Computed values

crystal	space group	theory	volume [Å³ per atom]
Zr8N8Te3Se	Imm2	DFT (PBEsol)	16.0